[PBEsol] MoCu3Se4 in P-43m, Se_Mo (q = 0) center, calculated in a cell of 32 atoms: average DOS within approximately ±0.4 eV of the Fermi level = 0.643 states/eV per atom
[SCAN+rVV10] 1T-TaS2 in P-3m1, O substituting for S, 25% O: average DOS within approximately ±0.4 eV of the Fermi level = 0.549 states/eV per atom
[r²SCAN] ScGe in C2/c, As_Ge center, sublattice concentration 1/14: average DOS within approximately ±0.4 eV of the Fermi level = 0.457 states/eV per atom
[HISS] TiRh5 in Cmmm, Zr substituting for Ti, 1 in 6: average DOS within approximately ±0.4 eV of the Fermi level = 0.607 states/eV per atom
[r2SCAN+SOC] V3PdCu in I4mm, Vac_Cu (q = 0) center, calculated in a cell of 25 atoms: average DOS within approximately ±0.4 eV of the Fermi level = 0.897 states/eV per atom
[r²SCAN] NbRhCoGa in I-4m2, Sn substituting for Ga, 12.5% Sn: average DOS within approximately ±0.4 eV of the Fermi level = 0.578 states/eV per atom
[rev-vdW-DF2] Hf4C2SbAs in P-6m2: average DOS within approximately ±0.4 eV of the Fermi level = 0.434 states/eV per atom
[r²SCAN] WMoRh2Co4 in Amm2: average DOS within approximately ±0.4 eV of the Fermi level = 0.636 states/eV per atom, spin polarization near the Fermi level = -4.11 %, largest on-site spin moment = 1.266 Bohr magnetons
[PBEsol] Sr6Zn5Al in P2/m, Pb substituting for Al, 1 in 4: average DOS within approximately ±0.4 eV of the Fermi level = 0.664 states/eV per atom
[PBEsol] Fe7PtNi6 in P4/mmm, Co_Ni center (site 2 of 3), 8.33% Co substitution: average DOS within approximately ±0.4 eV of the Fermi level = 0.884 states/eV per atom, spin polarization near the Fermi level = -31.08 %
[GAM] CuMn2Se4 in Fd-3m: average DOS within approximately ±0.4 eV of the Fermi level = 0.416 states/eV per atom, spin polarization near the Fermi level = 81.55 %, largest on-site spin moment = 3.879 Bohr magnetons
[PBEsol] Ag2Cu3 in P42/m: average DOS within approximately ±0.4 eV of the Fermi level = 0.285 states/eV per atom
[r2SCAN+SOC] La2Ag3GaAl4 in P-4m2, Al_La (q = 0) center, calculated in a cell of 30 atoms: average DOS within approximately ±0.4 eV of the Fermi level = 0.414 states/eV per atom
[HSE06] Zr5Ti3N8 in P4/mmm, P_N center (site 2 of 5), 12.5% P substitution: average DOS within approximately ±0.4 eV of the Fermi level = 0.329 states/eV per atom
[HSE06] CaCo2In9 in P6/mmm, Fe_Co center, sublattice concentration 1/6: average DOS within approximately ±0.4 eV of the Fermi level = 0.241 states/eV per atom
[PBEsol] Ce4CuPt3In2 in Amm2 (remark: doubtful: the average over energy may be far from the value at the Fermi level itself, and can even change the other way): average DOS within approximately ±0.4 eV of the Fermi level = 3.215 states/eV per atom